Calculated properties

crystal	symmetry	method	density of states within about 0.2 eV of the Fermi level [states/eV per atom]	mean Fermi velocity [10⁵ m/s]	spin polarisation near the Fermi level [%]	largest spin moment on one atom [μB]
CuPdPtRu	F-43m	DFT-LDA	1.423	2.126	-17.69	1.168